Computed values

r2SCAN predicts that a sheet of MgV2O2F8 has an electron affinity (EA) of 6.40 eV.